Simulation summary

Ir<sub>2</sub>P (110) grown on MgPd (110) by r2SCAN+rVV10 => work of separation W<sub>sep</sub> 3.05 J m-2, d<sub>min</sub> (film–substrate) 2.50 Å, interfacial contact potential 0.96 eV
YZn (111) grown on Mg<sub>2</sub>NF (100) by r2SCAN+rVV10 (remark: this method failed a lab check: work of separation) => work of separation W<sub>sep</sub> 1.29 J m-2